Simulation summary

| crystal | symmetry | case | functional | remark | result |
|---|---|---|---|---|---|
| hexagonal La₂O₃ | - | Ce(La) | r2SCAN with HSE06 band edges | such peaks were too low in GaN; not checked against measurements | emission peak if radiative (hole capture at charge 0) 2.12 eV |
| cubic AlSb | F4̄3m | As(Al), neutral, 1e20 defects/cm³ | r2SCAN + T-matrix and Boltzmann transport | this method missed its lab check | lattice thermal conductivity at 300 K (free paths limited by boundaries to 20 nm) 4.39 W/(m K); lattice thermal conductivity at 300 K (free paths limited by boundaries to 100 nm) 8.66 W/(m K); lattice thermal conductivity at 300 K (free paths limited by boundaries to 1000 nm) 14.3 W/(m K) |
| hexagonal wurtzite AlN with a cation-site Ca fraction of 4.17% and an anion-site O fraction of 4.17% | - | stress-free, one quasi-random Al46Ca2N46O2 cell, single domain | DFT-PBEsol | not checked against measurements | elastic constant C11 352 GPa; elastic constant C12 136 GPa; elastic constant C13 109 GPa; elastic constant C33 319 GPa; elastic constant C44 103 GPa |
| GaAs (F-43m) with C on 3.7% of the As sites (8.1×10²⁰ cm⁻³) | - | periodic array of neutral dopants, at the undoped r2SCAN lattice, no spin-orbit coupling | LAK on r2SCAN geometries | not checked against measurements | Fermi level below the valence band edge (undoped host with as many holes in jellium) 0.246 eV |